Calculated properties

- barium strontium fluoride BaSrF4 in R-3m: LDA modulus of rigidity (Hill average) 31.21 GPa, VRH Young's modulus 82.69 GPa, elastic constant C11 118.4 GPa, elastic constant C12 58.80 GPa, elastic constant C13 57.76 GPa